Calculations on gaseous GeH3(OSiMe3) with PBE0-D3(BJ) yield a dipole moment of the molecule, μ of 0.77 D, a HOMO level of -7.85 eV, a computed ΔE_HOMO-LUMO of 7.54 eV, a vibrational zero-point energy of 363.8 kJ mol⁻¹, an entropy at 298 K and standard pressure of 442 J/(mol K) and a harmonic wavenumber of the strongest infrared band of 846 cm⁻¹.
Calculations on isomerization of cyclic CCHCHCHCH(ads) to CHCHCHCHC(ads) over Al/Rh-terminated RhAl (110) with RPBE//rev-vdW-DF2 (remark: the saddle has no imaginary mode on a rigid slab) yield an Ea from the adsorbed reactant of 1.19 eV.
With r²SCAN ΔSCF on r²SCAN+rVV10 geometries, we obtain for an O atom (bonded to H and C, and to Ti of the surface) of intact adsorbed acetic acid on TiSi₂(001) (Strukturbericht C54, clean surface) (coverage 0.64 per nm²) (remark: not checked against measurements; the thin slab distorts; the surface is metastable, as it has a lower form) an O 1s BE shift (adsorbate-free surface WF added, ref. O bound to H and C in AcOH gas) of -2.47 eV, an initial-state part of the O 1s shift (relative to O bonded to H and C in gaseous AcOH, after adding the adsorbate-free surface's work function) of 0.56 eV and a final-state (screening) part of the O 1s shift (relative to O bonded to H and C in gaseous AcOH, after adding the adsorbate-free surface's work function) of -3.03 eV.
With r²SCAN on r²SCAN+rVV10 geometries, we obtain for an O atom (in ClMoO2; bonded to Mo, and to Ga of the surface) of reacted MoO2Cl2 (split into ClMoO2 (on Ga and O) and Cl (on Zn)) on bare amorphous InGaZnO4 (coverage 0.86 per nm²) (remark: one small patch, and a learned potential made the glass; other products may be lower) an atoms-in-molecules (AIM) charge on O in the ground state of -1.02 e, a net Bader charge of the core-ionized oxygen atom, core-hole charge included of -0.65 e and an adsorbate Bader electron gain in the core-hole state (overstates charge transfer) of 0.35.
With PBEsol on HSE06 geometries, we obtain for substitutional nitrogen on the oxygen site adjacent to a vacancy on the oxygen sublattice (N_{O}–V_{O}) in hafnon (hafnium(IV) silicate) (charge +2, spin 1/2, about Cs symmetry, nucleus: Si with 3 O at 1.63 Å and 1 N at 1.77 Å, 1.77 Å from the atom with the most spin) a net spin within the atom's Voronoi cell of 0.013 electrons.
Calculations on interstitial H in amorphous In-Ga-O with an In/Ga atomic ratio of 1/1 (180-atom sample no. 6) with r²SCAN + transition-state theory (remark: a learned potential made the glass; the activation energy is too high, to judge by measurements) yield an activation energy of the defect's diffusivity at charge +1, 100 to 400 °C of 1.40 eV and a log10 of the Arrhenius prefactor of the diffusivity in cm²/s for charge +1 between 100 and 400 °C of -0.9.
Calculations on MeSO3H adsorbed on Ru(0001), with a quarter layer of O in hcp hollows (2×2) (coverage 0.99 per nm², reacted: split into CH3SO3 (on Ru) and H (on O), 1 O-H bond opened) with vdW-DF2 (remark: not checked against measurements; other products may be lower) yield an energy change on reactive adsorption of the gas-phase molecule (negative if exothermic) of -1.43 eV.
With DFT-HSE06, we obtain for free-standing GaSe monolayer with Ga at the Se site a stable charge state, max. of 1 e and a minimum stable defect charge q_min of -1 e.
Calculations on an O atom (bonded to 2 Ga and 1 Zn at 1.87 to 1.99 Å) in amorphous multicomponent oxide with In, Ga and Zn cations in a mole ratio of 2:3:1 (defect-free, quenched sample 2) with DFT-r2SCAN (remark: such values missed their lab check; a learned potential made the glass) yield a nuclear quadrupole coupling constant C_Q of ¹⁷O of -2.61 MHz and an EFG tensor asymmetry of 0.73.
With r²SCAN+rVV10, we obtain for a free-standing Hf₀.₅Zr₀.₅O₂ slab (parent phase: monoclinic P21/c, orientation: (011), cation layers: 3) (Hf and Zr in alternate planes, bare) (remark: not checked against measurements; the k-mesh can miss a band edge) an EA (bulk band edge, higher-vacuum-level surface) of 2.92 eV and an electron affinity E_vac − EC (bulk EC, lower of the two faces' vacuum levels) of 2.17 eV.
With optB88-vdW//rev-vdW-DF2, we obtain for the step c-[C(CH₂CH₃)(SiI₃)CHCHCHCH](ad) → c-[C(CH₂CH₃)(SiI₂)CHCHCHCH](ad) + I(ad) on the Si-terminated (011) facet of IrSi (b < a < c) (remark: not checked against measurements) a reaction energy with each species adsorbed separately of -2.14 eV.
With r²SCAN-D4/SMD//B3LYP-D4 with no outer waters, we obtain for the aqueous conversion of [RuOF5]⁻ (octahedral, singlet) to [RuOF5]⁻ (octahedral, triplet) (remark: not checked against measurements; a closed shell was kept, though an open one is lower) a ΔG° at 25 °C of -16.1 kJ mol⁻¹.